Computed values

[rev-vdW-DF2] Al in place of one Si atom 1.4 Å below the Si-terminated MnP-type RhSi(011) surface, axes b < a < c: perpendicular height of aluminum measured from the outermost atoms of the clean surface = -1.43 Å, shift of Al from its lattice site = 0.06 Å, distance between Al and the closest Rh atom = 2.44 Å, distance between Al and the closest Si atom = 2.56 Å, atoms-in-molecules (AIM) charge of aluminum = 1.85 e, largest host-lattice atomic displacement u_max = 0.10 Å
[r2SCAN+rVV10] amorphous SiO2 structure of typical density obtained via bond-switching moves, one Ar atom, static structure, most stable location in one simulation box, center-to-nearest-atom distance in undisturbed glass: 3.2 Å, shortest contact: Ar···O 3.22 Å (remark: the glass is a bond-switching model): Bader topological charge of Ar = 0.00 e, maximum host-atom displacement = 0.03 Å, strain energy stored in the glass = 0.00 eV